Sr2Ag4SbAs3 (space group C222), P substituting for As (8-fold site), 1 in 9 | DFT-r2SCAN | ΔE$_{sub}$: 0.38 eV
CuAu-ordered copper indium sulfide, bismuth-for-copper substitution (Bi$_{\mathrm{Cu}}$), on 1 of 8 sublattice sites | DFT-r2SCAN | ΔE$_{sub}$: 2.45 eV
ZnSnAsSb (space group Cc, monoclinic), indium-for-tin substitution (In$_{\mathrm{Sn}}$), on 1 of 8 sublattice sites | DFT-r2SCAN | ΔE$_{sub}$: -0.03 eV
Ba2BiTaO6 (space group R-3), In substituting for Bi, 1 in 4 | r2SCAN+D3(BJ)-ATM | ΔE$_{sub}$: -1.77 eV
Pd$_{3}$NiSe$_{6}$ (space group R3, rhombohedral), bromine-for-selenium substitution (Br$_{\mathrm{Se}}$) (site 1 of 2), on 1 of 24 sublattice sites | optB88-vdW (remark: doubtful: it includes the strain energy of another functional's geometry) | ΔE$_{sub}$: -0.53 eV
C15 TaCr$_{2}$, lead-for-chromium substitution (Pb$_{\mathrm{Cr}}$), on 1 of 16 sublattice sites | MACE-MPA-0 (machine-learned potential) | ΔE$_{sub}$: 2.63 eV
VMoN$_{2}$ (space group P-6m2, hexagonal), antimony-for-vanadium substitution (Sb$_{\mathrm{V}}$), on 1 of 9 sublattice sites | BEEF-vdW (remark: doubtful: it includes the strain energy of another functional's geometry) | ΔE$_{sub}$: 6.41 eV
Bi2Sb4Te9 (space group P3m1), Pb substituting for Sb (site 2 of 4), 1 in 12 | HSE06+D3(BJ) | ΔE$_{sub}$: -0.30 eV
ordered PtSe$_{1.4}$Te$_{0.6}$ (space group P1, triclinic), antimony-for-tellurium substitution (Sb$_{\mathrm{Te}}$) (site 3 of 3), on 1 of 6 sublattice sites | rVV10 | ΔE$_{sub}$: -0.05 eV
sodium tetraselenide (space group I-42d, tetragonal), bismuth-for-selenium substitution (Bi$_{\mathrm{Se}}$) (4-fold site), on 1 of 32 sublattice sites | vdW-DF-cx (remark: doubtful: it includes the strain energy of another functional's geometry) | ΔE$_{sub}$: 0.90 eV
Nb$_{4}$CuSi (space group P4/mcc, tetragonal), palladium-for-copper substitution (Pd$_{\mathrm{Cu}}$), on 1 of 8 sublattice sites | DFT-HSE06 | ΔE$_{sub}$: -0.58 eV
Sn$_{2}$Mo$_{2}$S$_{7}$Te (space group Cm, monoclinic), niobium-for-molybdenum substitution (Nb$_{\mathrm{Mo}}$), on 1 of 6 sublattice sites | r2SCAN+D3(BJ) (remark: doubtful: it includes the strain energy of another functional's geometry) | ΔE$_{sub}$: -1.11 eV
zinc cyanamide (space group C2, monoclinic), gallium-for-carbon substitution (Ga$_{\mathrm{C}}$), on 1 of 8 sublattice sites | SevenNet-l3i5+D3(BJ) (machine-learned potential) | ΔE$_{sub}$: 3.28 eV
LaRhP (space group I4$_{1}$md, tetragonal), antimony-for-phosphorus substitution (Sb$_{\mathrm{P}}$), on 1 of 10 sublattice sites | DFT-HSE06 (remark: doubtful: it includes the strain energy of another functional's geometry) | ΔE$_{sub}$: 1.01 eV
tungstenite (tungsten disulfide) (space group P6$_{3}$/mmc, hexagonal), silicon-for-tungsten substitution (Si$_{\mathrm{W}}$), on 1 of 8 sublattice sites | DFT-PBEsol (remark: doubtful: it includes the strain energy of another functional's geometry) | ΔE$_{sub}$: 3.92 eV
Hf3S5Te (space group P3m1), As substituting for S (site 3 of 5), 1 in 20 | DFT (LDA) (remark: doubtful: it includes the strain energy of another functional's geometry) | ΔE$_{sub}$: 2.56 eV
HfCu$_{2}$ (space group P6/mmm, hexagonal), silver-for-copper substitution (Ag$_{\mathrm{Cu}}$), on 1 of 24 sublattice sites | DFT-PBEsol | ΔE$_{sub}$: 0.40 eV
Co$_{3}$NiSi$_{2}$ (space group Pmn2$_{1}$, orthorhombic), iron-for-cobalt substitution (Fe$_{\mathrm{Co}}$) (site 2 of 3), on 1 of 12 sublattice sites | PET-OMat-S (machine-learned potential) | ΔE$_{sub}$: 0.25 eV
ε-indium monoselenide, boron-for-selenium substitution (B$_{\mathrm{Se}}$) (site 2 of 2), on 1 of 16 sublattice sites | optB86b-vdW (remark: doubtful: it includes the strain energy of another functional's geometry) | ΔE$_{sub}$: 4.39 eV
YAuAl (space group Pnma, orthorhombic), cadmium-for-gold substitution (Cd$_{\mathrm{Au}}$), on 1 of 8 sublattice sites | PET-OMat-S (machine-learned potential) | ΔE$_{sub}$: 1.45 eV
La8Rh5Co (space group I-4), Ag substituting for Rh (site 1 of 2), 1 in 10 | DFT-PBEsol | ΔE$_{sub}$: 0.91 eV
titanium ditelluride (space group P6$_{3}$mc, hexagonal), bismuth-for-tellurium substitution (Bi$_{\mathrm{Te}}$) (site 1 of 2), on 1 of 16 sublattice sites | rVV10 | ΔE$_{sub}$: 1.22 eV
In2GaAsSb2 (space group I-4m2), Zn substituting for In, 1 in 10 | DFT (LDA) (remark: doubtful: it includes the strain energy of another functional's geometry) | ΔE$_{sub}$: 0.38 eV
Ag3Cu3Sn2 (space group P4mm), Cd substituting for Sn (next to 4 Ag and 8 Cu), 1 in 8 | DFT (LDA) (remark: doubtful: it includes the strain energy of another functional's geometry) | ΔE$_{sub}$: -0.11 eV